DFT results

Crystal & Space group & Functional & Remark & Cell volume per atom [Å^3/atom] \\
\hline
BaPb3S4 & P4/mmm & hybrid DFT (HSE06) & - & 28 \\
Sc2Zn2Sn & C2/m & OFR2 & - & 19 \\
Pd3Ni2 & C2/c & SevenNet-l3i5 (machine-learned potential) & - & 14 \\
GaAlHg$_{4}$Cu$_{10}$ & Cmmm & DFT (r2SCAN) & - & 14 \\
In3AsSb2 & C2/m & DFT (r2SCAN) & - & 27 \\
Heusler Co$_{2}$TiSi & - & DFT (PBEsol) & - & 11 \\
InZn$_{2}$AgSr & Imm2 & MACE-MPA-0 (machine-learned potential) & - & 24 \\
BiSb$_{3}$Se$_{2}$Te$_{4}$ & Pm & HSE06+D3 & - & 31 \\
Pd$_{8}$Rh & I4/mmm & hybrid DFT (HSE06) & - & 15 \\
Al$_{4}$Au$_{5}$RhFe$_{2}$ & I4/mmm & DFT (PBEsol) & - & 15 \\
PdNi$_{4}$Fe$_{3}$ & Cmmm & PET-OMat-S (machine-learned potential) & - & 12 \\
BiGaO3 & P21/c & SevenNet-0 (machine-learned potential) & - & 15 \\
InMnF3 & Ama2 & hybrid DFT (HSE06) & not the ground state & 20 \\
Zn$_{2}$LaSrSi$_{2}$ & P$\bar{3}$m1 & PET-OMat-S (machine-learned potential) & - & 23 \\
inverse Heusler CoMn$_{2}$Si & F$\bar{4}$3m & PET-OMat-S (machine-learned potential) & - & 11 \\
CsKPdH4 & I-4m2 & hybrid DFT (HSE06) & - & 23 \\